Q: What does PBEsol ΔSCF on r²SCAN+rVV10 geometries give for a surface Ru atom (bonded to O and 9 Ru, and to Ga of the adsorbate; 1.1 Å below the adsorbate-free surface's top heavy atom; one of 3 alike) beside reacted GaMe3 (split into CH3Ga (on Ru) and 2 × CH3 (on Ru)) on Ru(0001), with a quarter layer of O in hcp hollows (2×2) (coverage 0.99 per nm²) (remark: its lab check passed, but had no case like this; other products may be lower)?
A: The Ru 3d5/2 binding energy (referenced to the Fermi level, calibrated to one measured line) is 279.89 eV and the ΔBE(Ru 3d5/2) vs. the substrate peak is -0.10 eV.